rev-vdW-DF2 gives copper(I) gallium oxide in I-42d a density of states N(E) averaged over approximately EF ± 0.2 eV of 0.560 states/eV per atom.
HSE gives AuGaSe2 in P4_2/m a calculated bandgap of 3.4 eV.